First-principles data

formula & case & theory & remark & result \\
\hline
α-cristobalite SiO$_{2}$(101) with a surface NH$_{2}$ density of 4.9 nm⁻² & reaction N-H* + SiCl4 → N-SiCl3* + HCl (first ligand exchange), 1.63 nm² cell & RPBE//r2SCAN+rVV10 & r2SCAN+rVV10 missed its lab check on barriers; the surface is metastable, as it has a lower form & barrier height ΔE‡ referenced to the adsorbed reactant state 0.27 eV; ΔE‡ relative to separated reactants 0.94 eV; reverse barrier from the adsorbed products 0.26 eV; overall ΔE‡ including the desorption step (greatest rise from any state to any that follows it) 0.94 eV \\
otherwise H-saturated Si(001)(2×1) containing rebonded SB steps & reaction Ge2H6(g) → GeH3* + GeH3* (dissociative adsorption) at two neighbouring rebonded atoms at a step's foot (bare Si and bare Si), 4.73 nm² cell & RPBE//r2SCAN+rVV10 & r2SCAN+rVV10 missed its lab check on barriers & forward reaction barrier from the adsorbed state 0.53 eV; apparent activation energy (TS relative to the separated reactants) 0.61 eV; overall barrier height, largest energy difference between any state and a later, higher one 0.61 eV \\